Computed values

SnO, sheet, -1.5% uniaxial strain along a shortest lattice vector; HSE06@PBE; calculated band gap 3.95 eV
Al5GaN3P3 (space group Cm, no. 8), +0.5% biaxial strain in the (001) plane; PBEsol; electron effective mass 0.26 m₀
CsRbFCl (space group P4mm), +0.5% uniaxial strain along [110]; PBE (remark: without LO-TO splitting); highest Γ-point phonon frequency 171 1/cm
Ga4PAsSb2 (space group I-4, no. 82); MACE-MPA-0 (machine-learned potential); G_Hill 31.01 GPa; VRH-averaged elastic modulus E 78.63 GPa; elastic constant C11 82.04 GPa; elastic constant C12 44.27 GPa; elastic constant C13 44.19 GPa; elastic constant C33 79.15 GPa
Co3Y (space group R-3m, no. 166), -1.6% biaxial strain in the (0001) plane; PBEsol (remark: doubtful); E(ε) − E(0) 4.999 meV per atom
TiWSeTe3 (space group P3m1, no. 156); r2SCAN; calculated band gap 0.00 eV
NiGeSTe (space group R3m, no. 160); PET-OMat-S (machine-learned potential); lowest optical phonon frequency at Γ (imaginary shown as negative) 69.97 1/cm
In2SeS, nanosheet; PBE (remark: doubtful); CBM depth below vacuum 4.92 eV
Al3InO6 (space group R3, no. 146), +1.5% biaxial strain in the (10-10) plane; TPSS; electron effective mass 0.33 m₀
NiCo2Nb (space group P4/mmm, no. 123); r2SCAN+rVV10; volume per atom 11.9 Å³/atom
W3O8 (space group Cmmm, no. 65), +1.5% biaxial strain in the (001) plane; rSCAN; calculated band gap 0.00 eV
MgSiO3 (space group C2/m, no. 12), +1.5% biaxial strain in the (100) plane; rigid-ion Morse (force field); lowest optical phonon frequency at Γ (imaginary shown as negative) 157.7 1/cm
K2Si3C (space group R32, no. 155); WC; calculated band gap 0.00 eV
VHf2Se6 (space group P-3m1, no. 164); LDA (VWN) (remark: doubtful); electronic DOS in a window of about ±0.2 eV centered on the Fermi energy 0.526 states/eV per atom
Sc2GaAl2Sb5 (space group Cc); LAK; calculated band gap 1.08 eV
Nb3W4Mo (space group Cmm2), +2% biaxial strain in the (001) plane, other dimensions held; PBE; average nearest-neighbor distance 2.778 angstrom; minimum first-shell distance around W 2.738 angstrom; maximum first-shell W–neighbour separation r_max 3.276 angstrom